HSE06@PBE run on Li4PH (I41/a), (001) surface, 15.1 Å film finished: ionization energy = 3.85 eV
HSEsol run on rock-salt stannous telluride, (001)-oriented surface, 18.9 Å slab (remark: doubtful: the step to a band edge, which was taken from another method's bands, may not hold here) finished: ionization energy = 4.22 eV
HSE06@PBE run on wurtzite SiGe (P63mc, no. 186), (10-10)-oriented surface, 16.9-Å-thick slab passivated with hydrogen (remark: doubtful: the k-mesh, or the interpolation on it, may be too coarse) finished: ionization energy = 4.60 eV
PBEsol run on chalcopyrite zinc silicon diphosphide (I-42d, no. 122), (110)-oriented surface, 7.6 Å slab finished: ionization energy = 5.51 eV
PBE run on lead tin sulfide PbSnS2 (R-3m, no. 166), (10-10)-oriented surface, 5.9 Å slab finished: ionization energy = 4.28 eV
PBEsol run on scandium gallium nitride ScGaN2 (Fd-3m, no. 227), (001)-oriented surface, 4.4 Å slab finished: ionization energy = 4.21 eV
PBE run on ferroelectric lithium metatantalate (R3c, no. 161), (11-20)-oriented surface, 10.4 Å slab finished: ionization energy = 6.64 eV
LDA run on lutetium orthotantalate (Pc, no. 7), (010)-oriented surface, 5.0 Å slab finished: ionization energy = 7.76 eV